[r2SCAN meta-GGA] Cr3 P3 Ta2 Ti1 (space group No. 38): density = 9.373 g/cm³, mean distance to the nearest neighbour = 2.408 Å, lattice constant a = 3.270 Å, lattice constant b = 11.16 Å, lattice constant c = 6.394 Å, mean distance from Ta to its 11 nearest neighbours = 2.685 Å
[SG4] Mg15 Y1 (space group No. 187), Pb_Mg (site 1 of 5), 1 in 45: substitution energy = -0.19 eV